Calculated properties

Task: estimate the PET-OMAD-S (machine-learned potential) result for Nb3TaN4 (C2).
Answer: bulk modulus 300 GPa

Task: estimate the MS2 result for the (100) surface of Ga2AlAs2Sb (I-4m2) (6.3 Å film).
Answer: electron affinity 4.81 eV

Experimentally, MoS2 (P63/mmc) has an electron mass of 0.85 m_e (approximate, electron-doped surface layer, density of order 1e13 cm-2, ARPES).
Q: What does r²SCAN+D3(BJ) give for 3R-MoS2 (remark: doubtful)?
A: The electron effective mass is 0.66 electron masses.

Task: estimate the GGA-PBEsol result for InAlO3 (R3c) (remark: without LO-TO splitting).
Answer: highest zone-center phonon 676 cm⁻¹